Computed values

Br8SnTl6 (space group R-3, #148); r2SCAN+rVV10; ΔE(VB1–VB2) 0.47 eV
Cu2MnTe4Tl (space group I-42m, #121); r2SCAN+rVV10; theoretical E_gap 0.00 eV
As4Fe4Ti2Zr (space group Pm, #6); DFT-r2SCAN; average Bader charge of Zr 1.52 e; average Bader charge of Ti 1.36 e; average Bader charge of Fe 0.16 e; average Bader charge of As -1.22 e
InRbTe (space group Cmcm, #63); r2SCAN+rVV10; solar absorptivity of the opaque material 70 %; VLT (10 nm film) 76 %; spectral width of the hyperbolic regime 0.46 eV; mean imaginary part of the interband dielectric function from 800 to 2500 nm 5.7
MgTiAuZn (space group F-43m); DFT-r2SCAN; ⟨V_Bader⟩(Mg) 5.5 Å^3; ⟨V_Bader⟩(Ti) 11.4 Å^3; ⟨V_Bader⟩(Au) 29.3 Å^3; ⟨V_Bader⟩(Zn) 19.7 Å^3
CaO4S (space group P6222, #180); r2SCAN shifted to the HSE06 gap; no(589 nm) 1.55; refractive index for 589 nm light polarised parallel to the c-axis 1.59; vs experiment: refractive index 1.505 (γ (soluble anhydrite), hexagonal, at 589 nm, in the basal plane, may retain under 0.05 H2O), refractive index 1.548 (γ (soluble anhydrite), hexagonal, at 589 nm, along c, may retain under 0.05 H2O)
CuMgMn4O8 (space group P1, #1); r2SCAN+U; m(Cu) -0.65 μB
CRu2SiTh (space group Cmcm, #63); DFT-r2SCAN; E_form -0.68 eV atom⁻¹
NiS4V2 (space group C2/m, #12); DFT-r2SCAN; K0 81 GPa
Ag4AlBa2Zn3 (space group P-4m2, #115); DFT-r2SCAN; ⟨V_Bader⟩(Ba) 27.1 Å^3; ⟨V_Bader⟩(Ag) 26.2 Å^3; ⟨V_Bader⟩(Zn) 19.2 Å^3; ⟨V_Bader⟩(Al) 17.1 Å^3
AlCrFe2 (space group P4/mmm, #123); DFT-r2SCAN; reflectance at 450 nm 56 %; reflectance at 550 nm 57 %; reflectance at 633 nm 55 %; reflectance at 650 nm 56 %
Ba2CuHgO5Tl (space group I4mm, #107); r2SCAN+U; magnetic moment 0.00 μB/atom
NbO2 (space group C2/m); DFT-r2SCAN; shear modulus of elasticity 59.5 GPa; Young's modulus of elasticity 161 GPa; Poisson's ratio 0.35; density 5.11 g/cc; incompressibility K 179 GPa; universal elastic anisotropy (AU) 0.71; vs experiment: NbO2 (I41/a): density 5.9 g/cm³ (single crystal, 293 K), bulk modulus 235 GPa; NbO2 (tetragonal, I41/a): shear modulus 97.19 GPa (296 K, Hill average from single-crystal constants, ultrasonic pulse), Poisson's ratio 0.319 (296 K, Hill average from single-crystal constants, ultrasonic pulse)
LaAu4In2 (space group I4/mmm); DFT-r2SCAN; Re(ε) at 633 nm -11; imaginary part of the relative permittivity at 633 nm 29
LaNbO6Sr2 (space group P21/c, #14); DFT-r2SCAN; m*h (23° off [101]) 3.6 m₀; hole effective mass along b 6.0 m₀; m*h (12° off [10−1]) 9.6 m₀
MoPtTiV (space group F-43m, #216); DFT-r2SCAN; average vanadium spin moment with its induced spin polarisation included 1 μB